First-principles data

When a Cl atom (bonded to Zr; accepting an H bond from N; one of 4 alike) of intact adsorbed ZrCl4 on (111)-oriented TiN with one NH on every N site of the next growth layer (surface coverage 1.08 nm⁻²) is calculated with r²SCAN+rVV10 (remark: an idealized termination), the bonded Cl–Zr distance is 2.48 angstrom, the H···acceptor distance of the hydrogen bond accepted from N is 2.21 angstrom and the Δz above the uppermost heavy atom of the adsorbate-free surface is 2.8 angstrom.
When the removal of one surface atom as GeO(g) on Ge(110) with 1 ML on-top H (one per top Ge) and 1.5 O/nm² adsorbed (in-plane supercell area: 1.36 nm2) is calculated with HSE06//r²SCAN+rVV10 (remark: not checked against measurements; an upper bound), the minimum removal energy over the sites sampled, any ligands coming from the surface is 3.48 eV.
We ran r²SCAN+rVV10 on antipolar orthorhombic (Pbca) Hf0.25Zr0.75O2 with Y on 12.5% of the cation sites and compensating vacancies on 3.12% of the O sites (stress-free, one quasi-random Zr21Hf7Y4O62 cell) and found that its effective coordination number (ECN) of Y is 6.7, its mean bond length of yttrium atoms is 2.285 angstrom, its effective coordination number (ECN) of Zr is 6.6, its mean bond length of zirconium atoms is 2.144 angstrom, its effective coordination number (ECN) of Hf is 6.5 and its mean bond length of hafnium atoms is 2.119 angstrom.
We ran optB88-vdW//rev-vdW-DF2 on CCCHCHO on Ir(100) (remark: the same calculation in rev-vdW-DF2 missed its lab check) and found that its ΔEf (vs. CH4(g), H2O(g), H2(g)) is 4.27 eV.